First-principles data

Calculations on an O atom (bonded to 1 In, 1 Ga and 1 Zn; 3.17 Å from the defect) at an O vacancy (charge 0; the missing O was bonded to 1 In, 1 Ga and 1 Zn; nearest metals Zn at 1.6 Å, Ga at 1.9 Å, In at 1.9 Å, Ga at 2.6 Å and Ga at 3.0 Å) in amorphous InGaZnO4 with DFT-r2SCAN (remark: not checked against measurements; a learned potential made the glass; with the core hole its sign may differ) yield an initial-state contribution to the O 1s binding energy shift from the average over O atoms in the defect-free film of -0.36 eV and an initial-state chemical shift of the O 1s XPS binding energy from the same atom's defect-free value of -0.03 eV.